Computed values

Compound & Space group & Case & experimental value & Theory & Remark & Computed bandgap [eV] \\
\hline
Ce2S3O & Pn-3m & - & - & r²SCANh & - & 1.64 \\
calcium hafnium oxide & R$\bar{3}$, #148 & - & - & hybrid DFT (HSE06) & - & 6.67 \\
MgPb$_6$S$_7$ (1 0 0) & C2/m, #12 & 12.9-Å-thick slab & - & hybrid DFT (HSE06) & - & 1.88 \\
MgNiN (1 1 0) & P4/mmm, #123 & 8.8-Å-thick slab & - & hybrid DFT (HSE06) & - & 0.00 \\
Al2PAs & Pmn21 & - & - & r²SCAN+rVV10 & - & 1.97 \\
PtAu$_2$ (10$\bar{1}$1) & P$\bar{3}$m1, #164 & 11.6-Å-thick slab & - & DFT (LDA) & - & 0.00 \\
MnRu5Ga4 & P4/mmm & (110) surface, 8.4 Å film & - & DFT (r2SCAN) & doubtful & 0.00 \\
Rb2NaRhF6 & Fm-3m & (110) surface, 6.0 Å film & - & DFT (LDA) & - & 1.63 \\
Hf$_5$C$_4$N (0 0 1) & I4/m, #87 & 4.6-Å-thick slab & - & hybrid DFT (HSE06) & - & 0.00 \\
PtB & Fmmm & - & - & LAK & - & 0.00 \\
CaAg$_2$Ga$_2$ (1 0 0) & P4/nmm, #129 & 4.3-Å-thick slab & - & WC & - & 0.00 \\
Mg$_3$Y$_2$Co$_2$ & P2/m, #10 & - & - & hybrid DFT (HSE06) & - & 0.00 \\
SnGe$_4$Se$_4$Te (11$\bar{2}$0) & R3m, #160 & 6.0-Å-thick slab & - & HISS & - & 1.24 \\
ScSb5Se6Te3 & Cm & sheet, 2 layers & - & HISS & - & 0.61 \\
Cd$_2$GeSiP$_4$ & I$\bar{4}$, #82 & - & - & r²SCAN+rVV10 & - & 1.63 \\
lead hexafluorozirconate (1 1 0) & Cmme, #67 & 15.6-Å-thick slab & - & hybrid DFT (HSE06) & - & 6.69 \\
AgCdInS3 & Cm & - & - & HISS & - & 1.73 \\
R-Nb2O5 & C2/m & (010) surface, 3.8 Å film & bulk Nb2O5 (U3O8 type): band gap 3.3 eV & hybrid DFT (HSE06) & - & 4.28 \\
KTl & P6$_3$/mmc, #194 & - & - & hybrid DFT (HSE06) & - & 0.00 \\
Na$_2$TaNbSe$_3$Te & Cm, #8 & - & - & hybrid DFT (HSE06) & - & 0.89 \\
Fe8Co2Si & C2/m & (100) surface, 6.9 Å film & - & PBEsol+DMFT & - & 0.00 \\
AuBi (1 1 0) & Fm$\bar{3}$m, #225 & 14.4-Å-thick slab & - & HISS+SOC & - & 0.00 \\
Rb$_2$P$_2$MnS$_6$ (0 1 0) & P2$_1$/c, #14 & 18.3-Å-thick slab & - & DFT (LDA) & - & 1.19 \\
SnGeSi$_4$ & I$\bar{4}$m2, #119 & - & - & hybrid DFT (HSE06) & - & 0.81 \\